Compound	Space group	Case	Method	Remark	¹⁷⁷Hf A-tensor eigenvalue of smallest magnitude [MHz]	¹⁷⁷Hf A-tensor eigenvalue of intermediate magnitude [MHz]	¹⁷⁷Hf principal hyperfine coupling constant (largest in magnitude) [MHz]
monoclinic HfO2	P21/c	Ni on Hf's site, charge +1, spin 1/2, about C1 symmetry, nucleus: Hf with 7 O at 2.04 to 2.37 Å, 2.37 Å from the atom with the most spin	DFT-HSE06	hardly checked against measurements for such a metal; a lower, rearranged state exists; the ground state is unsure; the isotropic part lacks core polarization	-10.2	-10.6	-11.9